Calculated properties

DFT (r2SCAN) run on low-density amorphous InGaZnO4 (5.53 g/cm³), Ga atom (bonded to 4 O; 4.00 Å from the defect) at interstitial H (charge +1; as a hydroxyl; nearest metals Ga at 2.3 Å, In at 2.8 Å, In at 2.9 Å, In at 3.2 Å and In at 3.3 Å) (remark: such values missed their lab check; a learned potential made the glass) finished: C_Q(⁷¹Ga) = 18.0 MHz, quadrupolar asymmetry parameter ηQ = 0.12